First-principles data

FeCo$_7$ in Fm-3m, (110)-oriented surface
functional: r2SCAN meta-GGA
surface energy: 2.76 J/m²

ScCo$_4$Ge$_6$ in I-42m, (100)-oriented surface, ISPIN = 1
functional: r2SCAN meta-GGA
surface energy: 1.28 J/m²

P in C2/m, (001)-oriented surface
functional: r2SCAN+rVV10
surface energy: 0.14 J/m²

Ag$_2$GaBS$_4$ in I-4, (101)-oriented surface
functional: r2SCAN meta-GGA
surface energy: 0.36 J/m²

Ti$_5$Sn in P2$_1$/m, (001)-oriented surface
functional: r2SCAN meta-GGA
surface energy: 1.52 J/m²

KScSiO$_4$ in P31c, (10-12)-oriented surface
functional: r2SCAN meta-GGA
surface energy: 1.03 J/m²

C2F6 in C2/m, (111) surface
functional: r2SCAN+D4
surface energy: 0.07 J/m²

TiFeSb in F-43m, (210)-oriented surface
functional: r2SCAN meta-GGA
surface energy: 1.64 J/m²